barium strontium bismuth fluoride (BaSrBiF) [P4/nmm, no. 129], at the lattice parameters of BaCaBiF
functional: HSEsol
theoretical minimum direct band gap: 1.138 eV

ThNBr [P4/nmm, no. 129], -1.5% biaxial strain in (001), no Poisson relaxation
functional: PBEsol
remark: doubtful: it relaxed to a cell whose proportions differ from the given one's by over 8%
theoretical minimum direct band gap: 2.312 eV